According to r²SCAN, a hydroxyl's O at an O vacancy holding two H (charge +2) in a-InGaZnO₄ (remark: such values missed their lab check; a learned potential made the glass; some sites aren't minima in HSE06; some sites include a lasting rearrangement of the glass) has a ¹⁷O C_Q magnitude (mean of 15 sites) of 5.52 MHz, a smallest absolute ¹⁷O NQCC (C_Q) of 15 oxygen sites of 3.77 MHz, a max abs(C_Q) of ¹⁷O over 15 sites of 7.47 MHz, a site-to-site variation in the absolute ¹⁷O quadrupole coupling constant C_Q (1σ, 15 sites) of 0.92 MHz, a ¹⁷O C_Q magnitude (mean of the 4 sites with 1 In and 1 Ga neighbors) of 5.25 MHz and a size of the quadrupole coupling C_Q of ¹⁷O (mean over the 3 sites where it's bonded to 1 In, 1 Ga and 1 Zn) of 5.49 MHz.